First-principles data

low-density a-InGaZnO$_{4}$ model with ρ = 4.75 g·cm⁻³, Zn atom (neighbours O at 1.86, 1.89 and 1.90 Å; nearest metal Ga at 2.96 Å), quenched structure 2, no defects by r2SCAN ΔSCF (remark: not checked against measurements; a learned potential made the glass) → ΔBE(Zn 2p) relative to the Zn mean in the defect-free film 0.75 eV
Si(111) capped by a monolayer of F, one on each topmost Si, etch step (*Si)3Si• + NF3(g) → (*Si)3SiF + NF2(g) (the dangling bond taking F from NF3), surface unit cell of 1.15 nm² by HSE06-D3(BJ)//r2SCAN+rVV10 (remark: not checked against measurements) → adsorption energy of the unreacted molecule (negative = exothermic) -0.13 eV, overall reaction energy, separated reactants to separated products -3.09 eV, final-state energy before desorption, relative to the separated reactants -3.17 eV, product desorption energy 0.08 eV
dried amorphous SiO2, with strained, exposed Si and 1.4 free OH per nm², surface O atom (bonded to Si, and to C of the adsorbate; 1.8 Å below the adsorbate-free surface's top heavy atom) beside reacted CO (inserted into a surface Si-O bond), coverage 0.69 per nm² by HSE06 ΔSCF on r2SCAN+rVV10 geometries (remark: its lab check passed, but had no case like this; one small patch, and a learned potential made the glass; the surface is metastable, as it has a lower form; other products may be lower) → O 1s core ionization energy (relative to the vacuum level of the surface with no adsorbate, calibrated using one experimental peak) 538.41 eV, O 1s binding energy shift relative to the substrate peak 0.25 eV
interstitial sulfur at an asymmetric 70° grain boundary in hexagonal close-packed ruthenium, boundary planes (10 $\bar{6}$ $\bar{4}$ 1)/(8 $\bar{6}$ $\bar{2}$ $\bar{9}$), MLIP stability rank 3/76 (rank 1 most stable), solute coverage 0.99 atoms/nm² by RPBE (remark: not checked against measurements) → segregation energy, E$_{seg}$ = E(segregated) − E(most stable site in bulk Ru) -2.53 eV
surface reaction Al(CH$_{3}$CH(CH$_{2}$)CH$_{3}$)2(ads) → Al(CH$_{3}$CH(CH$_{2}$)CH$_{3}$)(ads) + CH$_{3}$CH(CH$_{2}$)CH$_{3}$(ads) on RhAl(110) with Al/Rh termination by harmonic transition-state theory on RPBE//rev-vdW-DF2 → lg(k$_{fwd}$/s⁻¹) at 200 °C 9.2, lg(k$_{fwd}$/s⁻¹) at 300 °C 9.8, lg(k$_{fwd}$/s⁻¹) at 400 °C 10.2, log10(k$_{rev}$/s⁻¹) at 300 °C, per site at unit coverages 6.9
single gas-phase pair of neutral Ga and Ge atoms, energies in the center-of-mass system, classical scattering by the repulsive branch of the lowest state identified by scalar-relativistic MP2 (remark: not checked against measurements) → momentum transfer cross-section σ$_{mt}$ at a collision energy of 100 eV 3.65 Å², momentum transfer cross-section σ$_{mt}$ at a collision energy of 300 eV 2.33 Å²
β-Si$_{3}$N$_{4}$(0001), surface coverage 6.0 NH$_{2}$ nm⁻² and 6.0 NH nm⁻², reaction N-H* + Si2H6 → N-SiH3* + SiH4 (first ligand exchange), surface cell area 1.50 nm² by transition-state theory on ωB97M-V//r2SCAN+rVV10 with a CCSD(T) cluster correction (remark: r2SCAN+rVV10 missed its lab check on barriers) → decadic logarithm of the rate per available site in 1/s, from the gas phase over the barrier, at 1 Torr and 100 °C -12.9, decadic logarithm of the rate per available site in 1/s, from the gas phase over the barrier, at 1 Torr and 200 °C -9.8, decadic logarithm of the rate per available site in 1/s, from the gas phase over the barrier, at 1 Torr and 300 °C -7.8, decadic logarithm of the rate per available site in 1/s, from the gas phase over the barrier, at 1 Torr and 400 °C -6.3, log10[k(100 °C)/s⁻¹], starting from the adsorbed state -6.9, log10[k(200 °C)/s⁻¹], starting from the adsorbed state -2.8
bare Mo(110) slab, surface Mo atom (bonded to H and 10 Mo, and to C and Hf of the adsorbate; 0.1 Å above the adsorbate-free surface's top heavy atom; one of 2 alike) beside reacted HfCp2Cl2 (split into C10H9ClHf (on Mo), H (on Mo) and Cl (on Mo)), adsorbed at a surface density of 0.89 × 10¹⁴ per cm² by r2SCAN ΔSCF on r2SCAN+rVV10 geometries (remark: its lab check passed, but had no case like this; other products may be lower) → Mo 3d5/2 core-level binding energy relative to E$_{F}$ (calibrated against one experimental peak) 227.79 eV, Mo 3d5/2 binding energy shift relative to the substrate peak -0.11 eV, initial-state contribution to the substrate-referenced molybdenum 3d5/2 binding-energy shift 0.00 eV, final-state contribution to the Mo 3d5/2 core-level shift relative to the substrate peak -0.11 eV
a free-standing (110) film of 7 cation layers cut from cubic (Fm-3m) HfO2, bare, held to its symmetry by HSE06 on r2SCAN+rVV10 geometries (remark: not checked against measurements; keeps its phase only while its symmetry is held) → surface energy (mean of both faces) 1.53 J m-2, energy with respect to the bulk monoclinic (P21/c) phase 728.9 meV per cation, magnitude of the vacuum-level step across the film 0.00 eV
decomposition of surface-bound HN(CH$_{3}$)$_{2}$ to surface-bound N(CH$_{3}$)$_{2}$ and hydrogen adatom on Rh(111) by r2SCAN+rVV10//rev-vdW-DF2 (remark: not checked against measurements; the slab's lower magnetic state isn't used) → reaction energy for separately adsorbed reactants and products 0.03 eV
L12 InPt$_{3}$, r2SCAN-relaxed structure by r2SCAN + SOC → ballistic conductance per unit area across the (001) plane 0.615 ×10¹⁵ S/m², ballistic conductance per unit area across the (110) plane 0.614 ×10¹⁵ S/m², ballistic conductance per unit area across the (111) plane 0.626 ×10¹⁵ S/m²